DFT results

compound  space group  case  method  remark  result
Ru(0001)-(2×2) with 0.25 ML of O in hcp sites  -  C atom (in C9H9O3Ru; bonded to 2 H, C and Ru; C-C 1.42 Å, C-Ru 2.25 Å) of the adsorbed product of the step Ru(dmbd)(CO)3 → C9H9O3Ru* + H* (Ru(dmbd)(CO)3 dissociates at a C-H bond of one of the diene's methyls; dmbd = 2,3-dimethylbutadiene), adsorbate coverage of 0.99 per nm²  r²SCAN ΔSCF on r²SCAN+rVV10 geometries  not checked against measurements; the product may have lower forms  core-level C 1s binding-energy shift (relative to C bonded to 2 H, C and Ru in gaseous Ru(dmbd)(CO)3, after adding the adsorbate-free surface's work function) -0.27 eV; initial-state part of the C 1s shift (relative to C bonded to 2 H, C and Ru in gaseous Ru(dmbd)(CO)3, after adding the adsorbate-free surface's work function) 1.80 eV; final-state (screening) part of the C 1s shift (relative to C bonded to 2 H, C and Ru in gaseous Ru(dmbd)(CO)3, after adding the adsorbate-free surface's work function) -2.07 eV
reaction cyclo[C(CF3)CHC(CF3)OSiHO]* → SiHOC(CF3)(CHC(CF3)(O))* on Rh(111)  -  -  optB88-vdW//rev-vdW-DF2  the same calculation in rev-vdW-DF2 missed its lab check  transition-state energy relative to the adsorbed reactant 0.57 eV
NiAl  No. 221  tin dopant on an aluminum site (Sn_{Al})  r²SCAN  -  relaxation volume V_rel calculated with a supercell of 216 lattice sites 7.7 Å^3; minimum interatomic distance between the defect atom and Ni 2.56 Å; Q_Bader(Sn), defect atom 0.07 e
α-AlF3(01-12) with one added AlF3 unit  -  ligand transfer F* + AlCl2(CH3) → Cl* + AlFCl(CH3), which hands Cl to the added Al atom (originally bonded to 5 F), 1.92 nm² cell  r²SCAN+rVV10  -  ZPE(TS) − ZPE(adsorbed state) -0.02 eV; ZPVE correction to the saddle-point energy relative to isolated reactants 0.04 eV; zero-point correction to the adsorption energy before reaction 0.06 eV; ΔZPE of reaction (separated reactants → separated products) -0.01 eV
InGaZnO4 in a low-density amorphous state at 5.24 g/cm³  -  In atom (neighbours O at 2.01, 2.04, 2.11 and 2.12 Å; nearest metal Ga at 3.05 Å; 2.68 Å from the defect) at an O vacancy (charge +1; the missing O was bonded to 1 In, 2 Ga and 1 Zn; nearest metals Ga at 1.8 Å, Ga at 1.9 Å, In at 2.7 Å, Zn at 2.9 Å and Zn at 3.7 Å)  HSE06 on r²SCAN geometries  a learned potential made the glass; this form is never the stable one in HSE06  N_s↑ − N_s↓ in the atom's PAW sphere -0.002 electrons; p-orbital spin population in the atom's PAW sphere -0.002 electrons; on-site d spin population (PAW sphere) 0.002 electrons
(101) surface of α-cristobalite SiO2 with 4.9 Q³ silanols/nm²  -  band of the Si-O stretch of OH bonded to Si (mixed with the motion of the slab's own bonds; bend of OH bonded to Si; the higher in wavenumber of 2 such; one mode per cell) at the reacting site before the step O-MoCl4* + H2O → O-MoCl3(OH)* + HCl (earlier: MoCl5 binds at O-H and loses Cl as HCl), 1.6 nm² surface cell  r²SCAN+rVV10  -  ⟨d⟩ of the stretching bonds 1.622 Å; bond-parallel Cartesian force constant k_∥ between the two bonded atoms 27.1 eV/Å²; relative contribution of the named vibration to the band 41 %
amorphous oxide with a metal composition of In:Ga:Zn = 1:1:4  -  O atom (bonded to 2 In, 1 Ga and 1 Zn at 1.90 to 2.36 Å), melt-quench model no. 4, without defects  HSE06 on r²SCAN geometries  such values missed their lab check; a learned potential made the glass  ¹⁷O quadrupole coupling constant (C_Q) -2.96 MHz
near-interface V_O, amorphous HfO2 on 1L WSe2  -  2.0 Å into the amorphous HfO2 from interface 1, total charge +1, reaction: H in the O vacancy → the vacancy + H on a nearby anion  HISS + transition-state theory with a kT/h prefactor  one path at one site in one model; not checked against measurements  log10 of the ZPE-corrected forward rate constant in s⁻¹ at 125 °C -23.3; log10 of the ZPE-corrected forward rate constant in s⁻¹ at 400 °C -8.3; log10 of the reverse-reaction rate per second with zero-point vibrational energy correction, 125 °C 7.6; log10 of the reverse-reaction rate per second with zero-point vibrational energy correction, 400 °C 10.0
surface reaction Si2H6(ads) + F(ads) → SiH3SiH2(ads) + HF(ads) on Mo(111)  -  -  harmonic transition-state theory on RPBE//rev-vdW-DF2  the path may rise further; only an estimate, as no saddle converged; further bonds break past the saddle  log10 of the site-normalized forward rate constant in s⁻¹ at unit coverages, 200 °C 9.6; log10 of the site-normalized forward rate constant in s⁻¹ at unit coverages, 300 °C 10.1; log10 of the site-normalized forward rate constant in s⁻¹ at unit coverages, 400 °C 10.4; log10 of the reverse rate constant in s⁻¹ at 300 °C, per site at unit coverages 9.3
gas-phase reaction W(NEt2)5 → W(NEt2)4 + NEt2  -  -  r²SCAN-D4//PBE0-D3(BJ)  not checked against measurements  enthalpy of bond dissociation at 298 K 166.0 kJ mol⁻¹
4H-SiC  -  chlorine dopant on a carbon site (Cl_{C}), 4H polytype, charge 0, spin 1/2, on the hexagonal site of C, about Cs symmetry, nucleus: C with 4 Si at 1.83 to 1.90 Å, 1.83 Å from the atom with the most spin  HSE06  -  carbon-13 contact hyperfine coupling 22.1 MHz; anisotropic ¹³C HFC A_aniso (A∥ = A_iso + 2A_aniso) 2.63 MHz; net unpaired spin inside the atomic Voronoi polyhedron 0.034 electrons; N_s↑ − N_s↓ in the atom's PAW sphere 0.003 electrons; p-orbital spin population in the atom's PAW sphere 0.007 electrons
clean InP(110) surface after uptake of 20.4 F atoms/nm²  -  removal of one surface atom as PF3(g), 1.47 nm² supercell  rev-vdW-DF2//r²SCAN+rVV10  not checked against measurements; a rebuilt layer, which a real surface needn't reach; an upper bound  energy required for removal at the least strongly held site found, any ligands being taken from the surface 0.27 eV
gaseous Se(SiMe3)2  -  name: bis(trimethylsilyl)selenium  binary-encounter-Bethe (BEB) theory on Hartree-Fock orbitals with an ωB97M-V threshold  not checked against measurements  σ_max (total electron-impact ionization) 28.0 Å²; E(σ_max) for electron-impact ionization 68 eV
Al-substituted m-phase ZrO2 (P21/c) with an Al cation fraction of 6.25% and a compensating O-vacancy fraction of 1.56%  -  on a (001) polar-phase template at +2% epitaxial strain, in its own energetically favored orientation, one Zr30Al2O63 quasirandom configuration  LDA  not checked against measurements  shortest pseudocubic lattice parameter 5.093 Å; middle pseudocubic lattice parameter 5.100 Å; long-axis lattice parameter of the pseudocubic cell 5.293 Å
amorphous oxide with a metal composition of In:Ga:Zn = 2:2:1  -  Zn atom (bonded to 5 O; 2.30 Å from the defect) at interstitial H (charge -1; as a hydroxyl; nearest metals Zn at 2.3 Å, Zn at 2.4 Å, Ga at 2.7 Å, Zn at 2.7 Å and Ga at 2.7 Å)  HSE06 on r²SCAN geometries  such values missed their lab check; a learned potential made the glass; the structure isn't a minimum in HSE06; metals trap two of the electrons, and in HSE06 such forms are almost never as stable as charge +1  zinc-67 quadrupolar coupling C_Q -34.6 MHz
borophosphosilicate glass with three B and two P to 14 Si (modelled as Si28B6P4O75)  -  one NO molecule, at one cell's bottleneck, in a ring of 4 Si, 1 B, 2 P and 7 O atoms, centred 1.88 Å from the nearest atom of the undisturbed glass, closest contact N to O 2.33 Å  r²SCAN+rVV10  the glass is a bond-switching model; the search can miss sites where the gas takes an electron or reacts  jump length across the barrier 5.0 Å; max net atomic shift over the hop (glass atoms only) 0.5 Å; barrier height of that single hop above the higher of its two minima, at coarser numerical settings 0.49 eV; hopping barrier for that one jump from its deeper minimum, using coarser settings 0.85 eV
gas-phase dissociative electron attachment e⁻ + GaF3(SMe2) → GaF2(SMe2)⁻ (as loosely held pieces) + F  -  -  r²SCAN-D4//ωB97X-D3(BJ)  not checked against measurements  thermodynamic threshold energy at 0 K 3.24 eV
P21/c Hf0.5Zr0.5O2 co-doped with 12.5% Gd and 6.25% Ti on the cation sublattice, charge-compensated by vacancies on 3.12% of O sites  -  fully relaxed, single Hf13Zr13Gd4Ti2O62 SQS  r²SCAN  -  mean static relative permittivity at constant strain 21.6; smallest principal static relative permittivity, strain-clamped 16.2; middle eigenvalue of the static dielectric tensor at fixed strain 20.9; largest principal static dielectric constant at fixed strain 27.7
the gas-phase reaction AlH2(CH3CH(CH3)O) → AlH(CH3CH(CH3)O) + H  -  -  RPBE//PBE0-D3(BJ)  not checked against measurements  reaction enthalpy at 298 K 321.9 kJ mol⁻¹
gaseous WHF3  -  name: trifluorohydridotungsten  ωB97M-V//ωB97X-D3(BJ)  -  W 5d AO contribution to the ionized MO (vertical ionization) 80 %; F 2p AO contribution to the ionized MO (vertical ionization) 17 %; r_rms (ionized orbital, vertical ionization) 1.3 Å
Cu  No. 225  relaxed [100] tensile loading at a fixed hydrostatic pressure of 4 GPa, with the pressurized crystal as the stress and strain reference  RPBE  past the first instability in r2SCAN  true axial stress σ_t under 25% tensile strain 22.4 GPa; true axial stress σ_t under 27.5% tensile strain 23.6 GPa; true axial stress σ_t under 30% tensile strain 24.5 GPa; true axial stress σ_t under 32.5% tensile strain 25.2 GPa; true axial stress σ_t under 35% tensile strain 25.6 GPa; true axial stress σ_t under 37.5% tensile strain 25.8 GPa
hafnon (HfSiO4)  -  oxygen vacancy (V_{O}), charge -1, spin 1/2, about Cs symmetry, nucleus: O with 1 Si at 1.59 Å and 2 Hf at 2.02 to 2.76 Å, 2.76 Å from the atom with the most spin  PBEsol on HSE06 geometries  this charge is never the stable one  ¹⁷O isotropic hyperfine coupling constant -12.9 MHz; anisotropic ¹⁷O hyperfine coupling constant b (A∥ = a + 2b) -1.78 MHz; ¹⁷O nuclear quadrupole coupling e²Qq/h -2.99 MHz; net unpaired spin inside the atomic Voronoi polyhedron 0.018 electrons
freestanding (100)-oriented Hf0.5Zr0.5O2 thin film 6 cation layers thick, cut from the ferroelectric orthorhombic Pca2_1 phase  -  polar axis c, Hf and Zr in alternate planes, 1×2 cell, bare, doped with 2 La for Hf and 1 O vacancy per 51 Å² cell, dopants in the outermost cation layer at the face with the lower vacuum level before doping  LDA on r²SCAN+rVV10 geometries  not checked against measurements; the doped film is only metastable  reaction energy for La doping that consumes hexagonal La2O3 and yields monoclinic HfO2 -0.581 eV per La; change with doping in E_vac(high) − E_vac(low), with high and low denoting the faces as ranked before doping 1.83 eV
bixbyite In2O3  -  germanium dopant on an indium site (Ge_{In}), S6 site of the In sublattice, net charge +1  PBEsol  -  shortest Ge–O distance around Ge (×6) 1.97 Å; force constant k of the Ge–O stretch (6 nearest O atoms) 3.4 eV/Å²